Simulation summary

r2SCAN+rVV10 predicts that the band of the antisymmetric deformation of CH3 bonded to C (mixed with the scissor of CH2 bonded to C and N; 2 modes per cell) at the reacting site before the step O-Hf(NEtMe)(OH)2* + H2O → O-Hf(OH)3* + HNEtMe (earlier: Hf(NEtMe)4 binds at O-H and loses NEtMe as HNEtMe, then H2O replaces the grafted group's NEtMe with OH, releasing HNEtMe (twice)) on (101)-oriented alpha-cristobalite SiO₂ with 4.9 Q3 Si-OH surface sites per nm² (1.6 nm² cell) (remark: such values missed their lab check in r2SCAN+rVV10) has a harmonic wavenumber of the lowest mode in the band of 1481 cm^-1 and a harmonic wave number of the uppermost mode in the band of 1493 cm^-1.
r2SCAN ΔSCF on r2SCAN+rVV10 geometries gives a Hf atom (in C7H12HfNO; bonded to O, N and 5 C, and to 3 O of the surface) of the adsorbed product of the step O-Hf(C5H5)(NMe2)2* + H2O → O-Hf(C5H5)(NMe2)(OH)* + HNMe2 (earlier: HfCp(NMe2)3 binds at O-H and loses NMe2 as HNMe2) on hydroxylated monoclinic ZrO2(001), with 7.5 bridging OH per nm² (coverage 0.93 per nm²) (remark: its lab check passed, but had no case like this; its calibration, in a metal, may not carry over; the product may have lower forms; less sure for a transition metal in a compound) a binding energy Eb of the hafnium 4f7/2 level with respect to the vacuum level of the surface without adsorbates (calibrated to one measured line) of 21.47 eV.
HISS gives a F atom occupying an O lattice site in rutile (titanium(IV) oxide) (net spin 0 μB at charge +1 and 1 μB at charge 0) (remark: depends on the cell's size; the host also self-traps holes; such values missed their lab check) a vertical emission energy for radiative capture of a hole by the defect in charge state 0 of 2.10 eV.
LC-ωPBE-D3(BJ)/SMD//B3LYP-D4 predicts that aqueous F⁻ attack on cluster-modeled low-k organosilicate (Si(CH₃)(OH)₂-OSiH₃) with Si-O bond rupture (no further explicit waters, etchant at 1 mol/L, associative path) (remark: this method missed its lab check; the change with temperature is unreliable; with so few waters the barrier may be far off) has a log₁₀(k_TST/s⁻¹) per bond (80 °C, [etchant] = 1 M) of 6.5.
r2SCAN+rVV10 on rescaled rev-vdW-DF2 geometries gives near-surface N migration away from the bulk at stepped Ru(10-15) (1.0 N atoms/nm², from its most stable site 2.15 to 4.3 Å deep to that up to 2.15 Å deep) (remark: the same calculation in rev-vdW-DF2 missed its lab check) an energy barrier for the entire pathway, neglecting zero-point vibrational energy of 1.12 eV.
r2SCAN with HSE06 band edges predicts that an Au atom occupying a Ti lattice site in rhombohedral barium metatitanate (in the growth that favours it most, with chemical potentials relative to the elements of 0 eV for Au and -8.9 eV for Ti) (remark: not checked against measurements) has a defect formation energy at the valence band maximum (q = +1) of 0.54 eV, a defect formation energy at the valence band maximum (q = 0) of 2.31 eV, a defect formation energy at the valence band maximum (q = -1) of 4.19 eV, a defect formation energy at the valence band maximum (q = -2) of 6.52 eV, a defect formation energy at the valence band maximum (q = -3) of 9.37 eV and a ΔHf (EF = E_VBM + Eg/2) of 2.21 eV.
r2SCAN ΔSCF on r2SCAN+rVV10 geometries predicts that a surface Mo atom (bonded to O and 10 Mo, and to N of the adsorbate; 0.9 Å below the adsorbate-free surface's top heavy atom) beside intact adsorbed Hf(NEtMe)4 on Mo(110), with half a layer of O in threefold hollows (2×1) (coverage 0.55 per nm²) (remark: its lab check passed, but had no case like this; at best metastable, as a reacted form is lower) has a Mo 3d5/2 BE (vs. EF, one-point calibration to experiment) of 228.20 eV, a Mo 3d5/2 relative binding energy (substrate line set to zero) of 0.30 eV, an initial-state term of ΔEB(Mo 3d5/2) relative to the substrate line of 0.46 eV and a screening component of the substrate-referenced molybdenum 3d5/2 binding-energy shift of -0.16 eV.
r2SCAN gives Te segregated at the Σ3 (111)[1-10] symmetric tilt grain boundary in fcc Cu (one solute atom per 0.66 nm²) (remark: only its sign was checked against measurements) a solute-induced change in the work of separation per solute atom in the Rice-Wang model, solute staying where cleavage leaves it (negative = embrittling) of -2.70 eV and a ΔW_sep (solute at its as-cleaved surface site) of -0.65 J m⁻².
HSE06 gives a F atom occupying an O lattice site neighboring a Si atom occupying an Y lattice site in cubic yttrium sesquioxide (in its lowest form at each charge) (remark: not checked against measurements) a lowest eigenvalue of the elastic dipole tensor in charge state 0 (positive for lattice expansion) of -9.0 eV, a P2 (q = 0), elastic dipole tensor eigenvalue with P1 ≤ P2 ≤ P3 (positive for expansion) of -4.7 eV and a P1 in the 0 charge state (elastic dipole principal values ordered P1 ≥ P2 ≥ P3, positive for dilatation of the crystal) of 8.6 eV.
r2SCAN gives a Zn atom (bonded to 4 O; 2.70 Å from the defect) at an O vacancy holding two H (charge 0; as two H on metals; the missing O was bonded to 3 In and 1 Zn; nearest metals In at 2.0 Å, In at 2.1 Å, Zn at 2.5 Å, In at 2.6 Å and Zn at 3.2 Å) in amorphous multicomponent oxide with In, Ga and Zn cations in a mole ratio of 2:1:3 (remark: not checked against measurements; a learned potential made the glass; with the core hole its sign may differ) an initial-state Zn 1s core-level binding energy shift relative to the Zn average in the defect-free film of 0.26 eV and an initial-state Zn 1s core-level shift (CLS) from the same atom's binding energy in the pristine structure of 0.00 eV.
r2SCAN-D4//ωB97X-D3(BJ) gives the exchange reaction Mo(CH₂CHCH₂)₄(g) + BH₃(g) → MoH(CH₂CHCH₂)₃(g) + BH₂CH₂CHCH₂(g) (remark: not checked against measurements) a 298 K reaction enthalpy of 10.2 kJ/mol.
RPBE gives diffusion of the interstitial Cu along the Σ9 (221)[1-10] symmetric tilt grain boundary in rock-salt TiN (remark: not checked against measurements) a diffusion barrier along [1-10] of 1.36 eV.
HSE06 predicts that a Be atom occupying an Al lattice site neighboring a Be atom occupying an Al lattice site in B3 aluminium arsenide (in its lowest form at each charge) (remark: not checked against measurements) has an ε(0/-1) − E_VBM at ΔV/V = -1.5% (hydrostatic) of 0.270 eV, an ε(0/-1) − E_VBM at ΔV/V = +1.5% (hydrostatic) of 0.374 eV, a (0/-1) transition level above the valence band maximum under -2% biaxial (001) in-plane strain, for the lowest-energy orientation of 0.312 eV, a (0/-1) charge transition level above the VBM at -1% strain under uniaxial stress along [110], most favorable defect orientation of 0.297 eV and a (0/-1) charge transition level above the VBM at +1% strain under uniaxial stress along [110], most favorable defect orientation of 0.358 eV.
r2SCAN on r2SCAN+rVV10 geometries predicts that a free-standing (001) slab of monoclinic (P21/c) HfO₂ with 6 cation layers (2×1 cell, bare, doped with 2 Sc for Hf and 1 O vacancy per 53 Å² cell, dopants in the second cation layer) (remark: the same calculation in r2SCAN+rVV10 missed its lab check) has a scandium segregation energy relative to the mid-slab position, negative values favorable of -0.109 eV per Sc.
r2SCAN molecular dynamics predicts that the recoil ejection of HfF from the surface of rearranged form of bare monoclinic HfO2(001), then modified (O replaced by 2 F: 5.7 per nm²) (kick along the outward normal to the group HfF as a whole, which has 3 Hf-O and 3 Hf-F bonds to the surface and whose Hf lies 1.69 Å below the highest atom, 1.06 nm² cell at 0 K, one trajectory after a recoil of 12.41 eV) (remark: may be off, as the trajectory didn't conserve energy well) has a PE gain (t = 183.32 fs) of 8.34 eV, a PE gain (t = 240.32 fs) of 9.49 eV and a PE gain (t = 306.18 fs) of 9.53 eV.
rev-vdW-DF2 gives the band of the antisymmetric deformation of CH3 bonded to Ge (2 modes per cell) at the reacting site after the step SiH3CH3(g) → SiH3* + CH3* (at the two atoms of one dimer (bare Ge and bare Ge)) on otherwise H-covered Si(001)-2×1 (2.4 nm² cell) (remark: not checked against measurements; the product may have lower forms) an infrared intensity per cell for polarization perpendicular to the surface of 0.8 km/mol.
r2SCAN gives (111) cleavage of strontium titanium trioxide (SrTiO₃) in Pm-3m, cubic (cubic perovskite structure, a cut that shares one atomic plane's atoms between the two sides, with O outermost on one side and Sr and O on the other) (remark: not checked against measurements; in r2SCAN the structure is unstable, or nearly so, even before it's strained; may depend on the slab's thickness) a relaxed W_sep (1×1 cell, total for the two surfaces) of 3.35 J m⁻².
HSE06-D3(BJ)//r2SCAN+rVV10 predicts that the reaction Zr* + 4 F* + 2 SiI4(g) → Zr vacancy + ZrF2I2(g) + 2 SiFI3(g) at a top Zr atom (originally bonded to 6 F) on non-crystalline ZrF₄ (1.39 nm² cell) (remark: r2SCAN+rVV10 missed its lab check on which materials etch; one site of one small amorphous model) has an overall reaction energy per atom removed of 2.43 eV.
DD-PBE0 on HSE06 geometries predicts that P on Si's site in ZrSiO4 in I41/amd (charge 0, spin 1/2, about Cs symmetry, nucleus: O with 1 P at 1.52 Å and 2 Zr at 2.28 to 2.31 Å, 2.28 Å from the atom with the most spin) (remark: this charge is never the stable one) has an isotropic ¹⁷O HFCC of 6.71 MHz, an anisotropic ¹⁷O hyperfine coupling constant b (A∥ = a + 2b) of -0.80 MHz, a ¹⁷O quadrupolar coupling constant CQ of -5.32 MHz and a net spin within the atom's Voronoi cell of 0.038 electrons.
transition-state theory on rev-vdW-DF2//r2SCAN+rVV10 gives the reaction H2S → SH* + H* (dissociative adsorption) on bare m-WO₃(001) (1.08 nm² cell) (remark: r2SCAN+rVV10 missed its lab check on barriers) a lg(r/s⁻¹) per free surface site, gas → TS, 1 Torr, 100 °C of -1.9, a lg(r/s⁻¹) per free surface site, gas → TS, 1 Torr, 200 °C of -1.2, a lg(r/s⁻¹) per free surface site, gas → TS, 1 Torr, 300 °C of -0.8, a lg(r/s⁻¹) per free surface site, gas → TS, 1 Torr, 400 °C of -0.4, a lg(k/s⁻¹), adsorbed state → TS, at 100 °C of -0.4 and a lg(k/s⁻¹), adsorbed state → TS, at 200 °C of 2.2.
LAK on r2SCAN geometries predicts that an O atom (bonded to 2 Ga and 1 Zn at 1.82 to 1.97 Å) in amorphous multicomponent oxide with In, Ga and Zn cations in a mole ratio of 1:3:2 (defect-free, quenched sample 6) (remark: such values missed their lab check; a learned potential made the glass) has a C_Q (e²qQ/h) of ¹⁷O of 5.37 MHz.
r2SCAN with semicore states gives an O atom (bonded to 1 In, 2 Ga and 1 Zn at 1.88 to 2.54 Å) in amorphous In-Ga-Zn oxide (In:Ga:Zn = 2:3:1) (defect-free, quenched sample 7) (remark: such values missed their lab check; a learned potential made the glass) a C_Q (e²qQ/h) of ¹⁷O of -2.07 MHz.
ωB97M-V//ωB97X-D3(BJ) gives the gas-phase reaction of Rh(hfac)(CO) with H₂O to give RhH(hfac)(OH)(CO) (hfac: hexafluoroacetylacetonate) a ratio of the Eckart tunneling-corrected to the uncorrected rate constant for the highest TS at 100 °C of 2, a ratio of the Eckart tunneling-corrected to the uncorrected rate constant for the highest TS at 200 °C of 1.5, a ratio of the Eckart tunneling-corrected to the uncorrected rate constant for the highest TS at 300 °C of 1.4 and a ratio of the Eckart tunneling-corrected to the uncorrected rate constant for the highest TS at 400 °C of 1.3.
LAK on r2SCAN geometries gives an O atom (bonded to 2 In and 2 Zn at 1.90 to 2.28 Å) in a-In-Zn-O (cation ratio In:Zn = 1:5) (defect-free, quenched sample 3) (remark: such values missed their lab check; a learned potential made the glass) a C_Q (e²qQ/h) of ¹⁷O of -2.60 MHz.
PBEsol gives the band of the In-O stretch of OH bonded to Al and In (mixed with the skeletal bend at Al bonded to two C and two O; one mode per cell) at the reacting site after the step O-H* + AlMe3 → O-AlMe2* + CH4 on a-InGaZnO₄ surface at a coverage of 6.9 OH/nm² (1.2 nm² cell) (remark: one small patch, and a learned potential made the glass; the product may have lower forms) an average bond length for the stretching mode of 2.179 Å.
HSE06 on r2SCAN geometries gives an O atom (bonded to 2 In and 2 Zn; 3.95 Å from the defect) at an O vacancy (charge 0; the missing O was bonded to 1 In and 3 Ga; nearest metals Ga at 1.4 Å, In at 2.0 Å, Ga at 2.3 Å, Ga at 2.6 Å and Ga at 3.5 Å) in amorphous multicomponent oxide with In, Ga and Zn cations in a mole ratio of 1:2:1 (remark: such values missed their lab check; a learned potential made the glass) a C_Q (e²qQ/h) of ¹⁷O of -2.11 MHz.
r2SCAN gives La impurity in hafnium diboride (HfB₂) in P6/mmm, hexagonal (rich limits set by the pure elements or spontaneous vacancies, ignoring other compounds) (remark: this method missed its lab check; may not be converged with the cell's size; this route is in doubt) a Hf-rich equilibrium activation enthalpy of diffusion via V_Hf, with its most stable site as the zero of energy of 10.96 eV and an equilibrium Ea for Hf-vacancy-assisted diffusion from the ground-state site, B-rich of 7.75 eV.
PBEsol ΔSCF on r2SCAN+rVV10 geometries gives a C atom (in C2H5Zn; bonded to 2 H, C and Zn) of the adsorbed product of the step O-H* + ZnEt2 → O-ZnEt* + C2H6 on GaN(0001), with OH on three in four of the top Ga atoms and H2O on the rest (coverage 0.95 per nm²) (remark: its lab check passed, but had no case like this; the slab has an unscreened polarization field; the surface is metastable, as it has a lower form; the slab's own field lowers the top's lines by roughly 0.2 eV against the substrate's; the product may have lower forms) a binding energy Eb of the carbon 1s level with respect to the vacuum level of the surface without adsorbates (calibrated to one measured line) of 288.14 eV.
r2SCAN predicts that a near-interface H-decorated Al_Si defect in the polar-face SiO₂/4H-SiC stack (5.9 Å into the 4H-SiC from interface 1, the Si face, (0001), of 4H-SiC against SiO2) (remark: one site in one model; this method missed its lab check) has a C–H bond length in charge state 0 of 1.093 Å, a harmonic C–H stretching wavenumber in charge state 0 of 2996 cm^-1, an anharmonic ν̃(C–H) stretch, charge state 0 of 2844 cm^-1, a harmonic ν(C-D) at q = 0 of 2200 cm^-1 and an anharmonic stretch wavenumber of the C-D bond, charge 0 of 2118 cm^-1.
PBE0-D3(BJ)/SMD//B3LYP-D4 gives the aqueous cleavage of the Si-C bond of SiF3-CH=CH2 (a cluster model of a low-k film, as made or after a plasma) by acid hydrolysis with H3O⁺ (3 further explicit waters, etchant at 1 mol/L, associative path) (remark: this method missed its lab check; probably too high, as the hydronium must stay beside the bond) a G_rel of the reactant complex (RC) at 25 °C, with the infinitely separated reactants set to zero of 37.4 kJ/mol, a G(adduct intermediate) − G(separated reactants) at 25 °C of 58.0 kJ/mol, a Gibbs energy of the second transition state relative to the separated reactants (Si-O forms, Si-C breaks and 2 H transfers, 25 °C) of 140.3 kJ/mol and a Gibbs free energy of the product complex relative to the separated reactants at 25 °C of -31.7 kJ/mol.
PW6B95-D3(BJ)//ωB97X-D3(BJ) predicts that the gas-phase oxidative addition IrCp + CH3OH → IrH(CH3O)Cp (remark: the same calculation in ωB97M-V missed its lab check on activation energies; strong spin-orbit coupling is left out) has an activation enthalpy at 298 K relative to the separated reactants on the singlet surface of -67.2 kJ/mol.
r2SCAN gives a Cu atom occupying a Ga lattice site in CuAu-type In₀.₅Ga₀.₅As (net spin 1 μB at charge -1 and 0 μB at charge -2) (remark: one charge would lose its carrier to a band; such values missed their lab check) a Franck–Condon relaxation energy in charge state -1 after a vertical transition from charge state -2 of 0.07 eV, a mean number of phonons emitted (Huang–Rhys factor) on relaxing in charge state -1 from the charge -2 geometry of 5.1, an effective phonon energy at charge -1, -1/-2 configuration coordinate of 11 meV, a Franck–Condon relaxation energy in charge state -2 after a vertical transition from charge state -1 of 0.07 eV, a mean number of phonons emitted (Huang–Rhys factor) on relaxing in charge state -2 from the charge -1 geometry of 5.4 and an effective phonon energy at charge -2, -1/-2 configuration coordinate of 11 meV.